Computed values

crystal	space group	functional	result
Zr₆CuZn	Pm-3	r2SCAN	site moments (Zr) 0.05 μB
Sc₂Cu₂Zn	Immm	r2SCAN	site moments (Sc) 0.05 μB